DFT results

Within r2SCAN+rVV10, a substrate-free (100) film of beta-Ga2O3 (C2/m) made up of 6 cationic layers (indexed on a 12.2 × 3.0 × 5.8 Å cell, 2×1 cell, bare, doped with 1 Sn for Ga and 1 N for O per 35 Å² cell, dopants in the middle layers) (remark: not checked against measurements) is found to have an average change in bond vectors upon doping, cation layer 1 counted inward from the surface, mean over both sides of 0.01 angstrom, an average change in bond vectors upon doping, cation layer 2 counted inward from the surface, mean over both sides of 0.04 angstrom and an average change in bond vectors upon doping, cation layer 3 counted inward from the surface, mean over both sides of 0.06 angstrom.